First-principles data

According to HISS+SOC, a Te substitutional on Se (TeSe) in monoclinic HfZr3S6Se2 in P2/m, No. 10 (12.5% Te) has a computed widest gap near the Fermi level of 1.211 eV and a computed gap between filled and empty levels of 1.211 eV. According to HSE, monoclinic BeSb2 in C2/c, No. 15 has a computed widest gap near the Fermi level of 0.638 eV and a computed gap between filled and empty levels of 0.638 eV. According to mBEEF, a (101) slab of TiBi2 (about 9 Å thick, with As for the outermost Bi) has a computed band gap of 0.00 eV. At the HSEsol level, monoclinic Y2Fe2In in P2/m, No. 10 shows a computed band gap of 0.00 eV. At the optB88-vdW level, Hf substituting for Ti (site 1 of 2) in ZrTi2NbN4 in P4mm (1 in 8) shows a density of states within about 0.4 eV of the Fermi level of 0.438 states/eV per atom. At the r²SCAN level, neutral Mg on the Au site (MgAu) (site 1 of 4) in tetragonal Mg2MnAu9 in P4/mmm, No. 123 (24-atom cell) shows a mean outward shift of the defect site's first shell of neighbours of -0.028 Å and a largest shift of a host atom of 0.049 Å. At the r2SCAN+rVV10 level, a Sc substitutional on Ti (ScTi) in NiAs-type TiSe (1 in 18) shows a substitution energy of -0.90 eV. According to LDA, a (001) slab of ZrMnGe (about 14 Å thick (on the ordered crystal's own axes), with Ta for the outermost Zr) has a density of states within about 0.2 eV of the Fermi level of 0.714 states/eV per atom, a spin polarisation near the Fermi level of 18.39 % and a largest spin moment on one atom of 0.212 μB. According to v2-sregTM, hexagonal TiCu3 in P63/mmc, No. 194 has a density of states within about 0.2 eV of the Fermi level of 0.974 states/eV per atom. According to MS1, monoclinic Pt5Cu in C2/m, No. 12 (remark: doubtful: it includes the strain energy of another functional's geometry) has a formation energy of -0.07 eV per atom. According to SCAN+rVV10, a neutral Rb vacancy (site 1 of 2) in CsRb2YI6 in R3 (30-atom cell) has a net spin moment of the cell of 1 μB and a largest spin moment on one atom of 0.086 μB. At the GGA-PBEsol level, a (11-20) slab of Gd2O3 (about 7 Å thick) shows an electron affinity of 1.72 eV. At the r²SCAN level, a neutral Al-on-V antisite (3-fold site) in V3AlC2 in P63/mmc (48-atom cell) shows a mean outward shift of the defect site's first shell of neighbours of 0.035 Å and a largest shift of a host atom of 0.047 Å. At the HSE level, a (100) slab of TaVMo (about 8 Å thick (on the ordered crystal's own axes)) shows a density of states within about 0.2 eV of the Fermi level of 0.584 states/eV per atom. According to LDA+SOC, a Pb substitutional (Pb_V) in cubic V in Im-3m, No. 229 (1 in 54) has a density of states within about 0.4 eV of the Fermi level of 1.412 states/eV per atom. At the r²SCAN level, rhombohedral LiCuNb2Se6 in R3, No. 146 shows a density of 5.618 g/cm³, a mean distance to the nearest neighbour of 2.494 Å, a lattice constant a of 6.448 Å, a lattice constant c of 17.98 Å, a mean distance from Cu to its 6 nearest neighbours of 2.642 Å and a mean distance from Li to its 6 nearest neighbours of 2.669 Å.